[r²SCAN with HSE06 band edges] GaAlO3 (R32), N on O's site, site 9e at 0.71 0 0.5, in the growth that favours it most (remark: further charges may be stable): formation energy with Fermi level at valence band top (charge +3) = -0.79 eV, formation energy with Fermi level at valence band top (charge +2) = 0.27 eV, formation energy with Fermi level at valence band top (charge +1) = 1.54 eV, formation energy with Fermi level at valence band top (charge 0) = 2.85 eV, formation energy with Fermi level at valence band top (charge -1) = 5.46 eV
[r²SCAN+rVV10 with HSE06 band edges] orthorhombic Sc₃GaTe₆ (Cmc2₁), V(Ga), in the growth limit that most favours this defect: formation energy with Fermi level at valence band top (charge +1) = 0.87 eV, formation energy with Fermi level at valence band top (charge -1) = 1.37 eV, formation energy with Fermi level at valence band top (charge -2) = 2.08 eV, formation energy with Fermi level at valence band top (charge -3) = 2.42 eV
[r²SCAN+rVV10 with HSE06 band edges] cubic Tl₃VSe₄ (I-43m), F(Se), in the growth limit that most favours this defect: formation energy with Fermi level at valence band top (charge +1) = -0.62 eV, formation energy with Fermi level at valence band top (charge 0) = 0.85 eV, formation energy with Fermi level at valence band top (charge -1) = 2.43 eV
[r²SCAN+rVV10 with HSE06 band edges] monoclinic CaCdSn₂Se₄ (P2/m), Cd(Sn), Wyckoff 1f, x = 0, y = 0.5, z = 0.5, most favourable chemical potentials for this defect (remark: Its formation energy is below zero at every Fermi level, so either the crystal takes up this defect in bulk, or a competing phase that would limit it isn't listed): formation energy with Fermi level at valence band top (charge 0) = -0.12 eV